Computed values

CaMg2Au2 (space group P2/m), Ni substituting for Au, 1 in 12 by r2SCAN+rVV10 => substitution energy 1.39 eV
hexagonal ZrPd2Sb (space group P63/mmc), substitutional Ga impurity at the Sb site (GaSb), 1/8 substitution by vdW-DF3-opt2 => substitution energy -0.40 eV